First-principles data

At the HSE06+D3(BJ) level, an atomically thin sheet of Pt3Se4Te2 (space group Cm) (1 layer thick) (remark: doubtful: it includes the strain energy of another functional's geometry) shows a ΔEf of -0.22 eV atom⁻¹.
According to LDA, LaAuAl5Ga (space group P4mm) (remark: doubtful: it includes the strain energy of another functional's geometry) has a ΔEf of -0.46 eV atom⁻¹.
At the LDA level, NaCu3ZrTe2S2 (space group Cmm2) shows a ΔEf of -0.67 eV atom⁻¹.
At the PBEsol level, TaSn2 (space group P6222) shows a ΔEf of 0.01 eV atom⁻¹.
At the PET-OMAD-S (machine-learned potential) level, W3Si5Ge (space group C2) shows a ΔEf of -0.31 eV atom⁻¹.
According to PBEsol, BaAlSiF (space group P4/nmm) has a ΔEf of -1.67 eV atom⁻¹.
According to PBEsol, CaFe2C2 (space group Fddd) has a ΔEf of -0.24 eV atom⁻¹.
At the PBEsol level, BaCuSbSe3 (space group P21/m) shows a ΔEf of -0.84 eV atom⁻¹.
At the PBEsol level, YCu4P2 (space group P42/mnm) shows a ΔEf of -0.61 eV atom⁻¹.
According to PBEsol, YCo2Si2 (space group I4/mmm) has a ΔEf of -0.90 eV atom⁻¹.
At the optB86b-vdW level, an atomically thin sheet of Na2PtI6 (space group R-3) (1 layer thick) (remark: doubtful: it includes the strain energy of another functional's geometry) shows a ΔEf of -0.89 eV atom⁻¹.
At the SevenNet-l3i5 (machine-learned potential) level, Ag2In3Bi (space group Fmm2) shows a ΔEf of -0.03 eV atom⁻¹.
According to MS-PBEl, TaMoTe4 (space group Pmn21) (remark: doubtful: it includes the strain energy of another functional's geometry) has a ΔEf of -0.31 eV atom⁻¹.
According to PET-OMAD-S (machine-learned potential), MoW2Ge3Si3 (space group Amm2) has a ΔEf of -0.28 eV atom⁻¹.
According to PET-MAD-S 1.6 (machine-learned potential), YHfP2 (space group R-3m) has a ΔEf of -1.62 eV atom⁻¹.
At the r2SCAN level, SrCa5Ga4P8 (space group C2) shows a ΔEf of -1.02 eV atom⁻¹.
According to r2SCAN, Pd2SnPbF12 (space group R-3m) has a ΔEf of -1.88 eV atom⁻¹.
According to r2SCAN, Zn2Al3 (space group P-3m1) has a ΔEf of 0.06 eV atom⁻¹.
According to TM, Sc5SbSe5 (space group C2/m) (remark: doubtful: it includes the strain energy of another functional's geometry) has a ΔEf of -1.60 eV atom⁻¹.
According to MACE-MPA-0 (machine-learned potential), TiCu9 (space group C2/m) has a ΔEf of -0.02 eV atom⁻¹.
According to HSE06, Cd2SeTe (space group Pmc21) has a ΔEf of -0.67 eV atom⁻¹.
According to PBEsol, Cs2AgNbS4 (space group Fddd) has a ΔEf of -1.08 eV atom⁻¹.
According to HSE06, a sheet of ScTl5S4 (space group C2/m) (1 layer) (remark: doubtful: it includes the strain energy of another functional's geometry) has a ΔEf of -0.80 eV atom⁻¹.
According to BEEF-vdW, La3MnGaS7 (space group P63) (remark: not the ground state; doubtful: it includes the strain energy of another functional's geometry) has a ΔEf of -1.76 eV atom⁻¹.
According to vdW-DF-C09, Mo2O2ICl7 (space group P1) has a ΔEf of -1.36 eV atom⁻¹.
According to AM05, RbAg3Se2 (space group P-3m1) has a ΔEf of -0.40 eV atom⁻¹.
At the PET-OMAD-S (machine-learned potential) level, AgSnAsTe3 (space group P21/m) shows a ΔEf of -0.07 eV atom⁻¹.
At the r2SCAN-L level, Ta2W3C5 (space group P-6m2) shows a ΔEf of -0.23 eV atom⁻¹.
At the mBEEF level, MgHg4STe4 (space group Imm2) (remark: doubtful: it includes the strain energy of another functional's geometry) shows a ΔEf of -0.43 eV atom⁻¹.
At the PBEsol+D3 level, BaIn2O4 (space group Fd-3m) (remark: doubtful: it includes the strain energy of another functional's geometry) shows a ΔEf of -2.14 eV atom⁻¹.
According to HSE06, Na2Sb2SeS3 (space group Pm) has a ΔEf of -0.66 eV atom⁻¹.
According to LDA, Bi2ScAlO6 (space group R3) (remark: doubtful: it includes the strain energy of another functional's geometry) has a ΔEf of -2.43 eV atom⁻¹.